Calculated properties

compound & system & method & remark & ¹¹⁵In NMR quadrupolar coupling parameter C_Q [MHz] & η (EFG) \\
\hline
amorphous InGaZnO$_4$ with a low mass density of 5.24 g cm⁻³ & In atom (bonded to 5 O; to 4 O without the defect; 2.75 Å from the defect) at interstitial H (charge -1; as a hydroxyl; nearest metals Zn at 2.7 Å, In at 2.8 Å, Ga at 2.8 Å, In at 3.0 Å and Zn at 3.1 Å) & r2SCAN meta-GGA & such values missed their lab check, which had only other elements; a learned potential made the glass; metals trap two of the electrons, and in HSE06 such forms are almost never as stable as charge +1; includes a lasting rearrangement of the glass & -139 & 0.27 \\